Calculated properties

We ran HSE on interstitial H in amorphous In-Ga-Mg-O with an In:Ga:Mg atomic ratio of 1:1:1 (averaged across sites, EF at the CBM, relative to half the H2 energy) (remark: a learned potential made the glass; not checked against measurements; some of its traps are shallow in r2SCAN, and may ionise in a larger cell) and found that its formation energy (charge -1) is 0.32 eV.